At the DFT-PBEsol level, Sc4P3Te (P63/mmc) shows a C33 of 154.6 GPa, a C44 of 80.42 GPa and a Hill-averaged Poisson ratio of 0.231.
At the DFT-PBEsol level, ScZrTiAl (P4/nmm) shows a C33 of 141.1 GPa, a C44 of 55.25 GPa, a Hill-averaged Poisson ratio of 0.273, an aggregate compressional wave velocity VP of 5.854 km s⁻¹, a vt (polycrystal) of 3.272 km s⁻¹ and an elastic-constant Debye temperature TD of 406.3 K.
According to HSEsol, LaAu3 (P63/mmc) has a C33 of 174.5 GPa, a C44 of 38.96 GPa, a Hill-averaged Poisson ratio of 0.392, an aggregate compressional wave velocity VP of 2.993 km s⁻¹, a vt (polycrystal) of 1.263 km s⁻¹ and an elastic-constant Debye temperature TD of 152.1 K.
At the DFT-PBEsol level, Ba2Y2Bi2S (I4/mmm) shows a C33 of 82.84 GPa, a C44 of 10.67 GPa, a Hill-averaged Poisson ratio of 0.285, an aggregate compressional wave velocity VP of 3.390 km s⁻¹, a vt (polycrystal) of 1.858 km s⁻¹ and an elastic-constant Debye temperature TD of 191.1 K.
According to DFT-r2SCAN, Hf3Zn2In (P4/mmm) has a C33 of 146.1 GPa, a C44 of 77.19 GPa, a Hill-averaged Poisson ratio of 0.314, an aggregate compressional wave velocity VP of 3.929 km s⁻¹, a vt (polycrystal) of 2.046 km s⁻¹ and an elastic-constant Debye temperature TD of 255.8 K.
According to DFT-PBEsol, SrPtAl2Si (I4mm) has a C33 of 162.1 GPa, a C44 of 53.40 GPa, a Hill-averaged Poisson ratio of 0.276, an aggregate compressional wave velocity VP of 5.020 km s⁻¹, a vt (polycrystal) of 2.792 km s⁻¹ and an elastic-constant Debye temperature TD of 345.1 K.
According to GFN1-xTB (tight binding), ordered Ge1.5Si1.5C4 (R3m) has a C33 of 446.5 GPa, a C44 of 112.5 GPa, a Hill-averaged Poisson ratio of 0.288 and an empirically estimated Vickers hardness of 15.84 GPa.
At the DFT-PBEsol level, V5WRu4 (P4/mmm) shows a C33 of 412.0 GPa, a C44 of 105.7 GPa, a Hill-averaged Poisson ratio of 0.334, an aggregate compressional wave velocity VP of 6.236 km s⁻¹, a vt (polycrystal) of 3.115 km s⁻¹ and an elastic-constant Debye temperature TD of 438.8 K.
At the DFT-PBEsol level, La2Zr2BiSb (Fmm2) shows a C33 of 127.3 GPa, a C44 of 29.37 GPa, a Hill-averaged Poisson ratio of 0.314, an aggregate compressional wave velocity VP of 3.856 km s⁻¹, a vt (polycrystal) of 2.007 km s⁻¹ and an elastic-constant Debye temperature TD of 221.1 K.
At the DFT-r2SCAN level, CsLiCdTe2 (I-4m2) shows a C33 of 29.27 GPa, a C44 of 10.62 GPa, a Hill-averaged Poisson ratio of 0.247, an aggregate compressional wave velocity VP of 2.696 km s⁻¹, a vt (polycrystal) of 1.563 km s⁻¹ and an elastic-constant Debye temperature TD of 158.7 K.
According to DFT-r2SCAN, YCo4Sn6 (I-42m) has a C33 of 215.7 GPa, a C44 of 61.36 GPa, a Hill-averaged Poisson ratio of 0.286, an aggregate compressional wave velocity VP of 4.735 km s⁻¹, a vt (polycrystal) of 2.594 km s⁻¹ and an elastic-constant Debye temperature TD of 323.9 K.
At the DFT-PBEsol level, LaSc2Ga2 (I4/mmm) shows a C33 of 127.2 GPa, a C44 of 44.80 GPa, a Hill-averaged Poisson ratio of 0.269, an aggregate compressional wave velocity VP of 4.736 km s⁻¹, a vt (polycrystal) of 2.662 km s⁻¹ and an elastic-constant Debye temperature TD of 308.5 K.
According to rev-vdW-DF2, Rb2KRhCl6 (P-3m1) has a C33 of 21.53 GPa, a C44 of 4.33 GPa, a Hill-averaged Poisson ratio of 0.229, an aggregate compressional wave velocity VP of 2.707 km s⁻¹, a vt (polycrystal) of 1.604 km s⁻¹ and an elastic-constant Debye temperature TD of 166.7 K.
According to DFT-r2SCAN, ZrSe (P63/mmc) has a C33 of 247.2 GPa, a C44 of 133.6 GPa, a Hill-averaged Poisson ratio of 0.257, an aggregate compressional wave velocity VP of 5.573 km s⁻¹, a vt (polycrystal) of 3.186 km s⁻¹ and an elastic-constant Debye temperature TD of 388.4 K.
At the DFT-r2SCAN level, Ti4PdAu (P4/mmm) shows a C33 of 159.5 GPa, a C44 of 88.67 GPa, a Hill-averaged Poisson ratio of 0.337, an aggregate compressional wave velocity VP of 5.145 km s⁻¹, a vt (polycrystal) of 2.554 km s⁻¹ and an elastic-constant Debye temperature TD of 335.4 K.
According to rev-vdW-DF2, InSiS3 (P-31m) has a C33 of 34.20 GPa, a C44 of 7.42 GPa and a Hill-averaged Poisson ratio of 0.264.
According to DFT-PBEsol, TiCo2Ni3Al4 (P4mm) has a C33 of 236.5 GPa, a C44 of 121.5 GPa and a Hill-averaged Poisson ratio of 0.337.
At the DFT-PBEsol level, Mg3BN3 (P4/mmm) shows a C33 of 267.6 GPa, a C44 of 20.95 GPa, a Hill-averaged Poisson ratio of 0.312, an aggregate compressional wave velocity VP of 8.180 km s⁻¹, a vt (polycrystal) of 4.276 km s⁻¹ and an elastic-constant Debye temperature TD of 647.0 K.
According to DFT-PBEsol, In2BP3 (I-4m2) has a C33 of 156.3 GPa, a C44 of 49.41 GPa, a Hill-averaged Poisson ratio of 0.297, an empirically estimated Vickers hardness of 6.161 GPa, an aggregate compressional wave velocity VP of 5.532 km s⁻¹ and a vt (polycrystal) of 2.975 km s⁻¹.
At the DFT-PBEsol level, Sc3RuPt2 (P4/mmm) shows a C33 of 250.0 GPa, a C44 of 60.16 GPa, a Hill-averaged Poisson ratio of 0.335, an aggregate compressional wave velocity VP of 4.774 km s⁻¹, a vt (polycrystal) of 2.380 km s⁻¹ and an elastic-constant Debye temperature TD of 310.8 K.
According to DFT-HSE06, Sc5Ti3N8 (R-3m) has a C33 of 521.5 GPa, a C44 of 195.6 GPa and a Hill-averaged Poisson ratio of 0.189.
According to DFT-PBEsol, Ta2WB2 (P4/mbm) has a C33 of 540.0 GPa, a C44 of 238.8 GPa, a Hill-averaged Poisson ratio of 0.211, an aggregate compressional wave velocity VP of 6.189 km s⁻¹, a vt (polycrystal) of 3.746 km s⁻¹ and an elastic-constant Debye temperature TD of 538.2 K.
According to DFT-PBEsol, Sc2PBi (P63/mmc) has a C33 of 127.9 GPa, a C44 of 62.13 GPa and a Hill-averaged Poisson ratio of 0.369.
At the DFT-HSE06 level, CaPt3PdB (P6/mmm) shows a C33 of 283.7 GPa, a C44 of 44.38 GPa and a Hill-averaged Poisson ratio of 0.331.
At the DFT-PBEsol level, Cu2NiAsS4 (I-42m) shows a C33 of 111.3 GPa, a C44 of 37.42 GPa, a Hill-averaged Poisson ratio of 0.361, an aggregate compressional wave velocity VP of 5.155 km s⁻¹, a vt (polycrystal) of 2.406 km s⁻¹ and an elastic-constant Debye temperature TD of 311.1 K.
According to DFT-PBEsol, SrNiSiN (P4/nmm) has a C33 of 207.5 GPa, a C44 of 52.54 GPa, a Hill-averaged Poisson ratio of 0.292, an aggregate compressional wave velocity VP of 5.969 km s⁻¹, a vt (polycrystal) of 3.237 km s⁻¹ and an elastic-constant Debye temperature TD of 434.2 K.
According to DFT-PBEsol, Hf3NbN4 (R-3m) has a C33 of 449.3 GPa, a C44 of 222.2 GPa, a Hill-averaged Poisson ratio of 0.260, an aggregate compressional wave velocity VP of 6.381 km s⁻¹, a vt (polycrystal) of 3.635 km s⁻¹ and an elastic-constant Debye temperature TD of 537.9 K.
According to DFT-PBEsol, SrMg2Cu2Sn2 (R-3m) has a C33 of 77.08 GPa, a C44 of 29.59 GPa, a Hill-averaged Poisson ratio of 0.184, an aggregate compressional wave velocity VP of 4.114 km s⁻¹, a vt (polycrystal) of 2.560 km s⁻¹ and an elastic-constant Debye temperature TD of 300.2 K.
According to DFT-PBEsol, SrNi4In2 (I4/mcm) has a C33 of 156.8 GPa, a C44 of 31.65 GPa, a Hill-averaged Poisson ratio of 0.344, an aggregate compressional wave velocity VP of 4.053 km s⁻¹, a vt (polycrystal) of 1.979 km s⁻¹ and an elastic-constant Debye temperature TD of 257.6 K.
According to DFT-r2SCAN, Rb2NbCl4Br2 (I4/mmm) has a C33 of 21.39 GPa, a C44 of 9.74 GPa, a Hill-averaged Poisson ratio of 0.279, an aggregate compressional wave velocity VP of 2.672 km s⁻¹, a vt (polycrystal) of 1.479 km s⁻¹ and an elastic-constant Debye temperature TD of 157.9 K.
According to DFT-PBEsol, NiCu3Al6 (P3m1) has a C33 of 272.1 GPa, a C44 of 63.93 GPa, a Hill-averaged Poisson ratio of 0.259, an aggregate compressional wave velocity VP of 6.692 km s⁻¹, a vt (polycrystal) of 3.818 km s⁻¹ and an elastic-constant Debye temperature TD of 521.3 K.
At the DFT-PBEsol level, Ba2SrAlO (P4/mmm) shows a C33 of 67.70 GPa, a C44 of 25.25 GPa, a Hill-averaged Poisson ratio of 0.258, an aggregate compressional wave velocity VP of 3.865 km s⁻¹, a vt (polycrystal) of 2.208 km s⁻¹ and an elastic-constant Debye temperature TD of 235.9 K.